Simulation summary

Crystal	Symmetry	experiment	Method	E_form [eV per atom]
LiGdHg22Cd8S32	P-42m	-	r2SCAN	-0.45
Ba2ScReO6	Fm-3m	-	r2SCAN	-2.95
Sr5Sc12TeSe24	P1	-	HSEsol	-1.93
NaSbO3·H2O	C2/m	-	r2SCAN+rVV10	-1.54
La2YO3	P-3m1	-	r2SCAN	-3.08
BaSr7Si4Se6	P21/m	-	r2SCAN	-1.69
CePd3S4	Pm-3n	-	r2SCAN	-1.10
PbCu2O4	I41/a	-	r2SCAN+U	-0.91
Ti4VN5	Immm	-	r2SCAN	-1.81
MgPt4Sn7	P-43m	-	r2SCAN	-0.54
Mo8O23	P2/c	formation enthalpy = -5823.8 kJ/mol, or -1.9471 eV/atom (298 K)	r2SCAN+U	-1.92
In3Se4S	Cm	-	r2SCAN+rVV10	-0.55
AgHgZnGaSe4	I-4	-	r2SCAN+rVV10	-0.52
Ti3B8O6N8	P21	-	r2SCAN	-2.02
Ba4SrO(O2)4	I4/mmm	-	r2SCAN	-2.19
B8 MgTe	-	MgTe (wurtzite, P63mc): formation enthalpy = -209.2 kJ/mol (298 K)	r2SCAN	-1.00
MgSc2O4	Fd-3m	-	r2SCAN	-3.57
Cu3Sb	P21/c	Cu3Sb (phase not stated): formation enthalpy = -2.5 kcal/mol (298 K)	PBEsol	0.07
V2TeO7	P21212	-	r2SCAN	-2.03
FeSb8(BF4)7F36	Cm	-	r2SCAN+rVV10	-2.60
Hg3As4O12I2	C2/c	-	r2SCAN+rVV10	-1.07
MgZnSi2N4	Pc	-	r2SCAN+rVV10	-1.23
Ba4CaTeO8	Cmmm	-	r2SCAN+rVV10	-2.73
GeSiSe4	P-42m	-	r2SCAN+rVV10	-0.35
Na2AgSbS4	I-4	-	r2SCAN+rVV10	-0.65
Li2GdScNb20O32	P1	-	HSE06	-2.44
Ti4Sb7Se17	P1	-	r2SCAN+D4	-0.65
Ta2O5	Pmmn	Ta2O5 (phase not stated): formation enthalpy = -2090 kJ/mol (298 K)	HSE06	-2.94
NaGa2Hf2N5	P63mc	-	r2SCAN	-1.21
NaFeAs2O7	P-1	-	r2SCAN+U	-1.63
Gd3O(CO3)3(OH)	P31c	-	HSE06	-2.35
CoTiO3	R-3	formation enthalpy = -1207.5 kJ/mol (trigonal, 298 K)	r2SCAN+U	-2.51